Computed values

Formula; Case; Theory; Remark; ΔE_el for the reaction [eV]; ΔG_rxn (200 °C, each gas at 1 bar) [eV]; ΔG_rxn (300 °C, each gas at 1 bar) [eV]; ΔG_rxn (400 °C, each gas at 1 bar) [eV]
reaction Ru(tmm)(CO)3(g) + 3 O2(g) → Ru(s) + 2 CO2(g) + 5 CO(g) + 3 H2(g); tmm: trimethylenemethane; rev-vdW-DF2; this method missed its lab check, putting depositions too far uphill; -7.10; -11.72; -12.54; -13.35
reaction Zn(C2H5)2(g) + MoO2Br2(g) → Mo(s) + ZnBr2(g) + C2H6(g) + 2 CO(g) + 2 H2(g); -; RPBE//rev-vdW-DF2; this method missed its lab check, putting depositions too far uphill; 1.97; -0.91; -1.41; -1.92
reaction Ir(C2H4)2(acac)(g) + 3 NH3(g) → Ir(s) + 2 C2H4(g) + 3 HCN(g) + 2 CO(g) + 13/2 H2(g); acac: acetylacetonate; optB88-vdW//rev-vdW-DF2; this method missed its lab check, putting depositions too far uphill; 8.94; 0.85; -0.47; -1.81
reaction W(C6H6)2(g) + 5 SiH2Cl2(g) → WSi2(s) + 3 SiCl2(g) + 6 C2H2(g) + 3 H2(g) + 4 HCl(g); -; RPBE//rev-vdW-DF2; this method missed its lab check, putting depositions too far uphill; 16.26; 8.14; 6.62; 5.10
deposition reaction MoO2Br2 + 3 SiH4 → MoSi2 + SiBr2 + 4 H2 + 2 H2O (solid MoSi2, all other species gaseous); -; RPBE//rev-vdW-DF2; this method missed its lab check, putting depositions too far uphill; -0.66; -2.10; -2.44; -2.78
the reaction Nb(CH3O)5(g) + 2/3 Si3H8(g) → NbSi2(s) + 5 CO(g) + 61/6 H2(g); -; r2SCAN+rVV10//rev-vdW-DF2; this method missed its lab check, putting depositions too far uphill; 10.24; 0.26; -1.40; -3.08
reaction Rh(EtCp)(CO)2(g) + 41/2 O3(g) → Rh(s) + 9 CO2(g) + 41/2 O2(g) + 9/2 H2O(g); -; r2SCAN+rVV10//rev-vdW-DF2; this method missed its lab check, putting depositions too far uphill; -79.69; -87.73; -89.48; -91.19
reaction 11 Al3Ti(s) + Ti(C6H6)2(g) → 12 TiC(s) + 33 Al(s) + 6 H2(g); -; r2SCAN+rVV10//rev-vdW-DF2; this method missed its lab check, putting depositions too far uphill; -5.53; -10.39; -11.07; -11.76
the reaction TiCl4(g) + 4 SiH2Cl2(g) → TiSi2(s) + 2 SiCl2(g) + 8 HCl(g); -; rev-vdW-DF2; this method missed its lab check, putting depositions too far uphill; 8.68; 5.36; 4.71; 4.06
reaction 6 Pt(CH3)2(cod)(g) + 5 SiHCl3(g) → Pt6Si5(s) + 6 CH2CHCCH(g) + 12 C2H2(g) + 7 H2(g) + 12 CH3(g) + 15 HCl(g); cod: 1,5-cyclooctadiene; optB88-vdW//rev-vdW-DF2; this method missed its lab check, putting depositions too far uphill; 68.58; 31.32; 24.74; 18.14
reaction Ru(tmm)(CO)3(g) + 20/3 [Al(CH3)2Cl]2(g) + 4/3 H2(g) → RuAl2(s) + 14/3 AlH(CH3)2(g) + 20/3 Al(CH3)Cl2(g) + 2 C2H2(g) + 3 CO(g) + 32/3 CH3(g); tmm: trimethylenemethane; r2SCAN+rVV10//rev-vdW-DF2; this method missed its lab check, putting depositions too far uphill; 35.64; 19.83; 16.97; 14.13
reaction 3 Rh(CH2CHCH2)(CO)2(g) + 4 SiH3N(CH3)2(g) → Rh3Si4(s) + 3 CH3CHCH2(g) + 4 HN(CH3)2(g) + 6 CO(g) + 5/2 H2(g); -; optB88-vdW//rev-vdW-DF2; this method missed its lab check, putting depositions too far uphill; -1.95; -7.02; -8.08; -9.13
reaction RhH(PF3)4(g) + Al(CH3)3(g) → RhAl(s) + 4 PF3(g) + C2H6(g) + CH4(g); -; RPBE//rev-vdW-DF2; this method missed its lab check, putting depositions too far uphill; -1.86; -4.45; -4.97; -5.47
reaction 2 Ni(tmeda)Cl2(g) + 10 Al(CH3)2Cl(g) → Ni2Al3(s) + 7 Al(CH3)Cl2(g) + 2 tmeda(g) + 13 CH3(g); tmeda: tetramethylethylenediamine; r2SCAN+rVV10//rev-vdW-DF2; this method missed its lab check, putting depositions too far uphill; 17.09; 9.27; 7.93; 6.59
the reaction Ir(acac)(CO)2(g) + 2 AlCl3(g) + 2 H2(g) → IrAl(s) + Al(acac)Cl2(g) + 2 CO(g) + 4 HCl(g); acac: acetylacetonate; rev-vdW-DF2; this method missed its lab check, putting depositions too far uphill; 1.02; -0.34; -0.61; -0.88
reaction Ti(CH3CH(CH3)O)4(g) + Al(C2H5)3(g) → TiAl(s) + 2 CH3CH2CH3(g) + 2 CH3CHCH2(g) + C2H4(g) + 4 CO(g) + 11/2 H2(g); -; RPBE//rev-vdW-DF2; this method missed its lab check, putting depositions too far uphill; 10.05; 0.14; -1.59; -3.32
the reaction W(CO)6(g) → W(s) + 6 CO(g); -; optB88-vdW//rev-vdW-DF2; this method missed its lab check, putting depositions too far uphill; 4.96; 1.20; 0.48; -0.22
reaction Ta((CH3)3CN)(N(CH3)2)3(g) + 9/2 [AlH(CH3)2]2(g) → Al3Ta(s) + 6 Al(CH3)3(g) + (CH3)3CNH2(g) + 3 CH3NCH2(g) + 5 H2(g); -; optB88-vdW//rev-vdW-DF2; this method missed its lab check, putting depositions too far uphill; 6.60; -0.55; -1.90; -3.24
reaction 3 CoSi(s) + CoH(PF3)4(g) → 4 CoP(s) + 3 SiF4(g) + 1/2 H2(g); -; rev-vdW-DF2; this method missed its lab check, putting depositions too far uphill; -9.28; -10.98; -11.29; -11.61
Ni(CO)4(g) + 4 SiH3Cl(g) → NiSi2(s) + 2 SiCl2(g) + 4 CO(g) + 6 H2(g); -; optB88-vdW//rev-vdW-DF2; this method missed its lab check, putting depositions too far uphill; 4.28; -0.31; -1.17; -2.03
reaction Cu(hfac)(vtms)(g) + 3 Al(CH3)3(g) → CuAl2(s) + Al(hfac)(CH3)2(g) + vtms(g) + 7/8 CH3CCH(g) + 35/8 CH4(g); hfac: hexafluoroacetylacetonate, vtms: vinyltrimethylsilane, SiC5H12; RPBE//rev-vdW-DF2; this method missed its lab check, putting depositions too far uphill; -2.83; -4.21; -4.50; -4.77
reaction 1/2 [RhCl3]2(g) + Si2H6(g) → RhSi(s) + SiHCl3(g) + 5/2 H2(g); -; RPBE//rev-vdW-DF2; this method missed its lab check, putting depositions too far uphill; -5.44; -6.37; -6.55; -6.72
reaction 49/6 NiAl(s) + Ni(CO)4(g) → 11/6 Ni5Al3(s) + 4/3 Al2O3(s) + 4 C(s); -; r2SCAN+rVV10//rev-vdW-DF2; this method missed its lab check, putting depositions too far uphill; -14.37; -12.34; -11.94; -11.54
reaction 2 [AlI3]2(g) + 1/2 [ScI3]2(g) + 6 H2(g) → Al3Sc(s) + AlI3(g) + 12 HI(g); -; r2SCAN+rVV10//rev-vdW-DF2; this method missed its lab check, putting depositions too far uphill; 14.10; 10.48; 9.81; 9.17